DFT-r2SCAN run on monoclinic Pd₃BiSbSe₂ in C2/m (remark: doubtful: it includes the strain energy of another functional's geometry) finished: energy of mixing ΔE_mix (reference states: Pd₃Bi₂Se₂ and Pd₃Sb₂Se₂, both in space group C2/m) = -17.56 meV/atom